Crystal	Symmetry	Functional	Result
NOF	P2_12_12_1	TASK	theoretical TASK band gap indirectness (E_dir − Eg) 0.21 eV
KAu2Cd3	P6/mmm	r²SCAN	average volume per atom 24.7 Å³/atom
Mg3Au6Cd(10-1) surface	P2_1/m	r²SCAN	surface energy 0.88 J/m2
Mg(BF4)F	C2/c	r²SCAN	formation energy from the elements -3.40 eV/atom